Task: estimate the one-shot HSE06 on r²SCAN+rVV10 orbitals and geometries result for a freestanding ZrO2 membrane with (111) faces and 6 cation layers, derived from the monoclinic P21/c polymorph (bare, doped with 2 N for O and 1 O vacancy per 49 Å² cell, dopants in the middle layers) (remark: not checked against measurements; the k-mesh can miss a band edge).
Answer: ionisation energy (mean of both faces) 7.51 eV, E_ea averaged over the two sides 2.99 eV and theoretical bandgap energy (counting any surface states) 4.53 eV

Task: estimate the r²SCAN+rVV10 result for the band of the antisymmetric C-H stretch of CH3 bonded to Ir (2 modes per cell) at the reacting site after the step Pt(MeCp)Me3 → Pt(MeCp)Me2* + Me* on bare iridium (111) substrate (lateral cell size 1.0 nm²) (remark: other bonds also changed, which the equation doesn't show; the product may have lower forms).
Answer: avg. bond length (stretching bonds) 1.093 Å and Cartesian harmonic force constant k coupling the two atoms along their bond 29.9 eV/Å²

Task: estimate the binary-encounter-Bethe (BEB) theory on Hartree-Fock orbitals with an ωB97M-V threshold result for gaseous SbMe2(OSiMe3) (name: dimethyl(trimethylsiloxo)antimony) (remark: not checked against measurements).
Answer: energy of the electron-impact ionisation cross-section maximum 72 eV

Q: What does harmonic transition-state theory on r²SCAN+rVV10//rev-vdW-DF2 give for the dissociation of adsorbed CH3CH2I into adsorbed CH3CHI and H on Mo(110) with 1.7 preadsorbed ethylbenzene molecules per nm² (1.75 nm² cell, PhEt: ethylbenzene) (remark: the same calculation in rev-vdW-DF2 missed its lab check on clean surfaces' barriers; the barrier may be far too high, as the path may not begin at the reactant's lowest pose; the layer rearranges into a higher form than its reference, and a lower one may exist; the search may have missed a lower arrangement of the layer; the path may rise further; any barrier to entering the layer is left out; only an estimate, as no saddle converged; further bonds break past the saddle)?
A: The log10 γ (reaction probability per gas-phase collision with the surface, no blocking by the layer, 300 °C) is -5.6.